{"formula": "ordered In0.25Ga0.25Al0.5N", "sg": "Pm, no. 6", "case": "neutral indium antisite on the gallium site, 32-atom supercell", "xc": "HSE06@PBE", "theoretical widest gap near the Fermi level [eV]": 2.790, "theoretical gap between filled and empty levels [eV]": 2.790}
{"formula": "Al1 Ga4 In1 N6", "sg": "P3m1, no. 156", "xc": "PBE0@PBE", "theoretical widest gap near the Fermi level [eV]": 2.686, "theoretical gap between filled and empty levels [eV]": 2.686}